DFT results

compound; case; theory; result
zinc-blende gallium arsenide; Fe in an interstitial position (Fe_i), charge +2, spin 2, about C3v symmetry, nucleus: Ga with 4 As at 2.43 to 2.55 Å, 5.02 Å from the atom with the most spin, mean of 3 alike; r2SCAN on HSE06 geometries; spin density integrated over the atom's Voronoi cell 0.022 electrons
monoclinic hafnium oxide; Os incorporated on the Hf sublattice (Os_Hf), charge +3, spin 1/2, about C1 symmetry, nucleus: O with 1 Os at 1.84 Å and 2 Hf at 2.31 Å, 1.84 Å from the atom with the most spin; r2SCAN on HSE06 geometries; "eQV_zz/h at the ¹⁷O nucleus -5.53 MHz; spin density integrated over the atom's Voronoi cell 0.092 electrons"